Simulation summary

- Bi₂Te₃ [C2, No. 5]: HSE12 electron effective mass m* 0.12 m_0 [experiment: Bi2Te3 (tetradymite, R-3m): electron mass 0.58 m_e (density-of-states)]
- CuGaSTe [Cc]: DFT-r2SCAN electron effective mass m* 0.12 m_0
- InVO₄-V, +2% biaxial strain in the (100) plane: optB88-vdW electron effective mass m* 2.22 m_0
- CaZnO2 [Pmmn]: DFT-PBEsol electron effective mass m* 0.31 m_0
- Ba2TlPCl2 [P-6m2]: DFT (LDA) electron effective mass m* 0.32 m_0
- LiCa2AgCl6 [R3]: DFT-PBEsol electron effective mass m* 0.48 m_0
- Ba₃Lu₂O₆ [I4/mmm, No. 139]: DFT-r2SCAN electron effective mass m* 1.15 m_0
- ordered Zn₀.₈Hg₀.₂Se₀.₂Te₀.₈ [P1, No. 1], +2.4% biaxial strain in the (001) plane: vdW-DF-cx electron effective mass m* 0.06 m_0
- orthorhombic AgCNS, +3% biaxial strain in the (001) plane, other dimensions held: DFT-PBEsol electron effective mass m* 0.67 m_0
- RbCN [R3m, No. 160], on the lattice of KCN: DFT-r2SCAN electron effective mass m* 0.76 m_0
- Bi₂CN₂O₂ [P-3m1, No. 164]: DFT-r2SCAN electron effective mass m* 0.67 m_0
- ordered BeBr₁.₅I₀.₅ [Cm, No. 8]: rMGGAC electron effective mass m* 0.85 m_0
- CdHg3Zn4S8 [P3m1]: SOGGA electron effective mass m* 0.07 m_0
- Ca2GaNbO6 [I4/m]: DFT-PBEsol (remark: doubtful) electron effective mass m* 2.26 m_0
- Sc₆WO₁₂ [R-3, No. 148], +1.2% biaxial strain in the (0001) plane: DFT-r2SCAN (remark: doubtful) electron effective mass m* 5.00 m_0
- Cs₂SrSnGeTe₄ [Cm, No. 8], on the lattice of Cs2SrSnGeSe4: mBEEF electron effective mass m* 0.33 m_0